Q: What does ωB97X-D3(BJ) give for gaseous AlMe2(hfac)⁻ (doublet, anion of: (hexafluoroacetylacetonato)dimethylaluminium)?
A: The stockholder (Hirshfeld) charge on Al is 0.53 e, the charge per CH3 ligand (Hirshfeld) is -0.29 e, the Hirshfeld charge on the hexafluoroacetylacetonato ligand is -0.95 e, the spin population (Hirshfeld) of the aluminum atom is 0.02, the Hirshfeld spin population on each methyl ligand is 0 and the Hirshfeld spin population on the hexafluoroacetylacetonato ligand is 0.98.

Task: estimate the ωB97X-D3(BJ) result for gaseous AlH2(OMe)⁻ (doublet, anion of: dihydrido(methoxo)aluminium).
Answer: stockholder (Hirshfeld) charge on Al -0.08 e, Hirshfeld charge on each terminal H atom bonded to the central Al -0.24 e, Hirshfeld (stockholder) charge of coordinated methoxide -0.44 e, spin population (Hirshfeld) of the aluminum atom 0.81, Hirshfeld spin on each terminal H bound directly to the central Al 0.05 and Hirshfeld spin pop. on OMe 0.08

Task: estimate the ωB97X-D3(BJ) result for gaseous AlO2 (name: aluminium dioxide).
Answer: stockholder (Hirshfeld) charge on Al 0.80 e, lowest O Hirshfeld atomic charge -0.56 e, most positive oxygen Hirshfeld atomic charge -0.24 e, spin population (Hirshfeld) of the aluminum atom 0.04, minimum O atomic spin population (Hirshfeld) 0.05 and maximum Hirshfeld atomic spin population for O 0.91

Q: What does ωB97X-D3(BJ) give for gaseous AlCl2(OSiMe3) (name: dichloro(trimethylsiloxo)aluminium)?
A: The stockholder (Hirshfeld) charge on Al is 0.62 e, the net charge on each Cl atom from Hirshfeld population analysis is -0.19 e and the Hirshfeld charge on the trimethylsiloxo ligand is -0.23 e.

Task: estimate the ωB97X-D3(BJ) result for gaseous AlMe2(Me-amd) (name: (N,N'-dimethylacetamidinato)dimethylaluminium).
Answer: stockholder (Hirshfeld) charge on Al 0.49 e, charge per CH3 ligand (Hirshfeld) -0.23 e and Hirshfeld charge on the N,N'-dimethylacetamidinato ligand -0.04 e

Task: estimate the ωB97X-D3(BJ) result for gaseous AlMe3(PMe3)⁺ (doublet, cation of: trimethyl(trimethylphosphine)aluminium).
Answer: stockholder (Hirshfeld) charge on Al 0.47 e, least positive Hirshfeld (stockholder) charge on one coordinated methyl group -0.13 e, most positive methyl ligand charge (Hirshfeld) 0.24 e, Hirshfeld charge on the trimethylphosphine ligand 0.55 e, spin population (Hirshfeld) of the aluminum atom 0.12 and lowest net spin Nα − Nβ on one Me ligand (Hirshfeld partitioning) 0.04

Task: estimate the ωB97X-D3(BJ) result for gaseous AlH(OiPr)⁺ (singlet, cation of: hydrido(isopropoxo)aluminium).
Answer: stockholder (Hirshfeld) charge on Al 1.04 e, Hirshfeld charge on the terminal H atom bonded to the central Al -0.03 e and net Hirshfeld charge on the OiPr ligand -0.01 e

Q: What does ωB97X-D3(BJ) give for gaseous Al(OEt)⁺ (doublet, cation of: ethoxoaluminium)?
A: The stockholder (Hirshfeld) charge on Al is 1.04 e, the Hirshfeld fragment charge of the ethoxido ligand is -0.04 e, the spin population (Hirshfeld) of the aluminum atom is 0.94 and the Hirshfeld spin on the OEt group is 0.06.

Task: estimate the ωB97X-D3(BJ) result for gaseous AlI2⁺ (singlet, cation of: aluminium diiodide).
Answer: stockholder (Hirshfeld) charge on Al 0.67 e and net charge on each I atom from Hirshfeld population analysis 0.17 e

Task: estimate the ωB97X-D3(BJ) result for gaseous Al(NMe3) (name: (trimethylamine)aluminium).
Answer: stockholder (Hirshfeld) charge on Al -0.21 e, Hirshfeld charge on the trimethylamine ligand 0.21 e, spin population (Hirshfeld) of the aluminum atom 0.85 and Hirshfeld spin population on the trimethylamine ligand 0.14

Q: What does ωB97X-D3(BJ) give for gaseous Al(NEtMe)2⁻ (singlet, anion of: bis(ethylmethylamido)aluminium)?
A: The stockholder (Hirshfeld) charge on Al is -0.11 e and the Hirshfeld charge on each ethylmethylamido ligand is -0.44 e.

Task: estimate the ωB97X-D3(BJ) result for gaseous AlMe(OH2)⁻ (doublet, in loosely held pieces, anion of: aqua(methyl)aluminium) (remark: more diffuse functions might bind the anion more; the ion is at best metastable).
Answer: stockholder (Hirshfeld) charge on Al -0.44 e and spin population (Hirshfeld) of the aluminum atom 0.86

Task: estimate the ωB97X-D3(BJ) result for gaseous AlH(NH3) (name: amminehydridoaluminium).
Answer: stockholder (Hirshfeld) charge on Al -0.01 e, Hirshfeld charge on the terminal H atom bonded to the central Al -0.24 e and ammine ligand charge (Hirshfeld) 0.25 e

Q: What does ωB97X-D3(BJ) give for gaseous AlMe2(OSiH3)⁺ (doublet, cation of: dimethyl(siloxo)aluminium)?
A: The stockholder (Hirshfeld) charge on Al is 0.80 e, the least positive Hirshfeld (stockholder) charge on one coordinated methyl group is 0.04 e, the most positive methyl ligand charge (Hirshfeld) is 0.30 e, the Hirshfeld charge on the siloxo ligand is -0.15 e, the spin population (Hirshfeld) of the aluminum atom is 0.11 and the lowest net spin Nα − Nβ on one Me ligand (Hirshfeld partitioning) is 0.17.

Q: What does ωB97X-D3(BJ) give for gaseous Al(iBu)Cl2⁺ (doublet, cation of: dichloro(isobutyl)aluminium)?
A: The stockholder (Hirshfeld) charge on Al is 0.57 e, the Hirshfeld charge on the isobutyl ligand is 0.62 e, the net charge on each Cl atom from Hirshfeld population analysis is -0.09 e, the spin population (Hirshfeld) of the aluminum atom is 0.13, the Hirshfeld spin population on the isobutyl ligand is 0.77 and the Hirshfeld spin population ρ_spin of each Cl is 0.06.

Q: What does ωB97X-D3(BJ) give for gaseous Al(O2CH)2 (name: bis(formato)aluminium)?
A: The stockholder (Hirshfeld) charge on Al is 0.41 e, the Hirshfeld charge on each formato ligand is -0.20 e, the spin population (Hirshfeld) of the aluminum atom is 0.81 and the Hirshfeld spin population on each formato ligand is 0.10.